Task: estimate the DFT (r2SCAN) result for Ir₂Ru₆Cr in #12.
Answer: plasma frequency 4.52 eV, Fermi-surface rms average of vF 3.50 ×10⁵ m/s, ρλ 9.57 ×10⁻¹⁶ Ω m², ωp,min 3.81 eV, maximum plasma frequency 5.26 eV and product of bulk resistivity and mean free path (ρ0λ) along the optimal axis 7.36 ×10⁻¹⁶ Ω m²

Q: What does DFT (r2SCAN) give for Pd3Cu2Au6 in P-1?
A: The plasma frequency is 6.03 eV, the Fermi-surface rms average of vF is 8.78 ×10⁵ m/s, the ρλ is 12.4 ×10⁻¹⁶ Ω m², the ωp,min is 5.43 eV, the maximum plasma frequency is 6.43 eV and the product of bulk resistivity and mean free path (ρ0λ) along the optimal axis is 11.0 ×10⁻¹⁶ Ω m².

Task: estimate the DFT (r2SCAN) result for Pt₂RhLa₄ in #12.
Answer: plasma frequency 3.11 eV, Fermi-surface rms average of vF 3.78 ×10⁵ m/s, ρλ 20.3 ×10⁻¹⁶ Ω m², ωp,min 2.94 eV, maximum plasma frequency 3.33 eV and product of bulk resistivity and mean free path (ρ0λ) along the optimal axis 17.7 ×10⁻¹⁶ Ω m²

Q: What does DFT (r2SCAN) give for Pd₄CaAs₂ in #65?
A: The plasma frequency is 4.12 eV, the Fermi-surface rms average of vF is 5.49 ×10⁵ m/s, the ρλ is 17.0 ×10⁻¹⁶ Ω m², the ωp,min is 4.02 eV, the maximum plasma frequency is 4.18 eV and the product of bulk resistivity and mean free path (ρ0λ) along the optimal axis is 15.3 ×10⁻¹⁶ Ω m².

Task: estimate the DFT (r2SCAN) result for Ga₃Ir₄Sc in #123.
Answer: plasma frequency 3.78 eV, Fermi-surface rms average of vF 5.82 ×10⁵ m/s, ρλ 22.2 ×10⁻¹⁶ Ω m², ωp,min 3.38 eV, maximum plasma frequency 4.49 eV and product of bulk resistivity and mean free path (ρ0λ) along the optimal axis 13.7 ×10⁻¹⁶ Ω m²

Q: What does DFT (r2SCAN) give for IrSc₂Si₂ in #127?
A: The plasma frequency is 3.35 eV, the Fermi-surface rms average of vF is 3.53 ×10⁵ m/s, the ρλ is 16.0 ×10⁻¹⁶ Ω m², the ωp,min is 2.91 eV, the maximum plasma frequency is 4.10 eV and the product of bulk resistivity and mean free path (ρ0λ) along the optimal axis is 10.8 ×10⁻¹⁶ Ω m².

Q: What does r2SCAN+rVV10 give for Yb₃P₂S₈ in #164?
A: The plasma frequency is 0.76 eV, the Fermi-surface rms average of vF is 1.17 ×10⁵ m/s, the ρλ is 189 ×10⁻¹⁶ Ω m², the ωp,min is 0.69 eV, the maximum plasma frequency is 0.88 eV and the product of bulk resistivity and mean free path (ρ0λ) along the optimal axis is 181 ×10⁻¹⁶ Ω m².

Q: What does DFT (r2SCAN) give for Al₅Ag₇Ca in #44?
A: The plasma frequency is 4.32 eV, the Fermi-surface rms average of vF is 6.63 ×10⁵ m/s, the ρλ is 18.9 ×10⁻¹⁶ Ω m², the ωp,min is 3.64 eV, the maximum plasma frequency is 4.70 eV and the product of bulk resistivity and mean free path (ρ0λ) along the optimal axis is 16.5 ×10⁻¹⁶ Ω m².

Q: What does DFT (r2SCAN) give for Ni₅Fe₄ in #139?
A: The plasma frequency is 6.27 eV, the Fermi-surface rms average of vF is 4.06 ×10⁵ m/s, the ρλ is 9.17 ×10⁻¹⁶ Ω m², the ωp,min is 6.25 eV, the maximum plasma frequency is 6.31 eV and the product of bulk resistivity and mean free path (ρ0λ) along the optimal axis is 7.19 ×10⁻¹⁶ Ω m².

Q: What does DFT (r2SCAN) give for Ca2Ga2Ge in C2/m?
A: The plasma frequency is 2.05 eV, the Fermi-surface rms average of vF is 3.73 ×10⁵ m/s, the ρλ is 46.9 ×10⁻¹⁶ Ω m², the ωp,min is 1.53 eV, the maximum plasma frequency is 2.54 eV and the product of bulk resistivity and mean free path (ρ0λ) along the optimal axis is 32.5 ×10⁻¹⁶ Ω m².

Task: estimate the DFT (r2SCAN) result for In₂Ir₂Co₂MnTi in #115.
Answer: plasma frequency 2.82 eV, Fermi-surface rms average of vF 3.70 ×10⁵ m/s, ρλ 25.0 ×10⁻¹⁶ Ω m², ωp,min 2.07 eV, maximum plasma frequency 3.12 eV and product of bulk resistivity and mean free path (ρ0λ) along the optimal axis 21.1 ×10⁻¹⁶ Ω m²

Task: estimate the DFT (r2SCAN) result for Ca2YAu3 in Cmmm.
Answer: plasma frequency 5.31 eV, Fermi-surface rms average of vF 6.58 ×10⁵ m/s, ρλ 12.5 ×10⁻¹⁶ Ω m², ωp,min 4.48 eV, maximum plasma frequency 5.74 eV and product of bulk resistivity and mean free path (ρ0λ) along the optimal axis 10.8 ×10⁻¹⁶ Ω m²

Q: What does DFT (r2SCAN) give for NiZrAs in #194?
A: The plasma frequency is 0.83 eV, the Fermi-surface rms average of vF is 2.10 ×10⁵ m/s, the ρλ is 176 ×10⁻¹⁶ Ω m², the ωp,min is 0.77 eV, the maximum plasma frequency is 0.93 eV and the product of bulk resistivity and mean free path (ρ0λ) along the optimal axis is 164 ×10⁻¹⁶ Ω m².

Q: What does DFT (r2SCAN) give for Al₃CuPd in #36?
A: The plasma frequency is 3.47 eV, the Fermi-surface rms average of vF is 6.33 ×10⁵ m/s, the ρλ is 28.9 ×10⁻¹⁶ Ω m², the ωp,min is 2.91 eV, the maximum plasma frequency is 4.19 eV and the product of bulk resistivity and mean free path (ρ0λ) along the optimal axis is 19.4 ×10⁻¹⁶ Ω m².

Q: What does r2SCAN+rVV10 give for ZnCoBaP in #129?
A: The plasma frequency is 4.55 eV, the Fermi-surface rms average of vF is 6.02 ×10⁵ m/s, the ρλ is 16.2 ×10⁻¹⁶ Ω m², the ωp,min is 1.99 eV, the maximum plasma frequency is 5.40 eV and the product of bulk resistivity and mean free path (ρ0λ) along the optimal axis is 12.0 ×10⁻¹⁶ Ω m².

Q: What does DFT (r2SCAN) give for Zn₃PtY₄ in #123?
A: The plasma frequency is 3.81 eV, the Fermi-surface rms average of vF is 4.15 ×10⁵ m/s, the ρλ is 15.0 ×10⁻¹⁶ Ω m², the ωp,min is 2.96 eV, the maximum plasma frequency is 4.17 eV and the product of bulk resistivity and mean free path (ρ0λ) along the optimal axis is 13.0 ×10⁻¹⁶ Ω m².

Q: What does DFT (r2SCAN) give for Cu2Au7Ga2 in C2/m?
A: The plasma frequency is 5.98 eV, the Fermi-surface rms average of vF is 8.58 ×10⁵ m/s, the ρλ is 12.4 ×10⁻¹⁶ Ω m², the ωp,min is 5.68 eV, the maximum plasma frequency is 6.21 eV and the product of bulk resistivity and mean free path (ρ0λ) along the optimal axis is 11.8 ×10⁻¹⁶ Ω m².

Q: What does DFT (r2SCAN) give for SnRh₂LaSb in #129?
A: The plasma frequency is 3.66 eV, the Fermi-surface rms average of vF is 4.56 ×10⁵ m/s, the ρλ is 17.6 ×10⁻¹⁶ Ω m², the ωp,min is 2.23 eV, the maximum plasma frequency is 4.20 eV and the product of bulk resistivity and mean free path (ρ0λ) along the optimal axis is 13.4 ×10⁻¹⁶ Ω m².

Q: What does DFT (r2SCAN) give for Zn₃IrY₃ in #12?
A: The plasma frequency is 2.93 eV, the Fermi-surface rms average of vF is 3.02 ×10⁵ m/s, the ρλ is 18.8 ×10⁻¹⁶ Ω m², the ωp,min is 2.04 eV, the maximum plasma frequency is 3.84 eV and the product of bulk resistivity and mean free path (ρ0λ) along the optimal axis is 11.6 ×10⁻¹⁶ Ω m².

Q: What does r2SCAN+rVV10 give for Bi₂Y₄PSe in #10?
A: The plasma frequency is 3.41 eV, the Fermi-surface rms average of vF is 6.63 ×10⁵ m/s, the ρλ is 28.4 ×10⁻¹⁶ Ω m², the ωp,min is 3.22 eV, the maximum plasma frequency is 3.53 eV and the product of bulk resistivity and mean free path (ρ0λ) along the optimal axis is 27.2 ×10⁻¹⁶ Ω m².

Task: estimate the DFT (r2SCAN) result for Y3Mg in Immm.
Answer: plasma frequency 2.60 eV, Fermi-surface rms average of vF 2.81 ×10⁵ m/s, ρλ 22.0 ×10⁻¹⁶ Ω m², ωp,min 2.24 eV, maximum plasma frequency 2.80 eV and product of bulk resistivity and mean free path (ρ0λ) along the optimal axis 19.7 ×10⁻¹⁶ Ω m²

Task: estimate the DFT (r2SCAN) result for ZrV2Ni4As4 in Pm.
Answer: plasma frequency 1.16 eV, Fermi-surface rms average of vF 1.45 ×10⁵ m/s, ρλ 58.5 ×10⁻¹⁶ Ω m², ωp,min 0.57 eV, maximum plasma frequency 1.48 eV and product of bulk resistivity and mean free path (ρ0λ) along the optimal axis 38.4 ×10⁻¹⁶ Ω m²

Q: What does DFT (r2SCAN) give for SnAu₂Ag₂ in #127?
A: The plasma frequency is 6.25 eV, the Fermi-surface rms average of vF is 10.1 ×10⁵ m/s, the ρλ is 13.4 ×10⁻¹⁶ Ω m², the ωp,min is 6.10 eV, the maximum plasma frequency is 6.33 eV and the product of bulk resistivity and mean free path (ρ0λ) along the optimal axis is 13.3 ×10⁻¹⁶ Ω m².

Q: What does DFT (r2SCAN) give for SrCoGa3 in P63/mmc?
A: The plasma frequency is 1.33 eV, the Fermi-surface rms average of vF is 2.50 ×10⁵ m/s, the ρλ is 84.1 ×10⁻¹⁶ Ω m², the ωp,min is 1.28 eV, the maximum plasma frequency is 1.41 eV and the product of bulk resistivity and mean free path (ρ0λ) along the optimal axis is 61.8 ×10⁻¹⁶ Ω m².